## Zn atom adsorbed on Mo(110) at a Zn precoverage of 14.3 nm⁻², supercell area of 1.75 nm²
rev-vdW-DF2 results
minimum Zn-Zn bond length between adsorbate and surface: 2.51 angstrom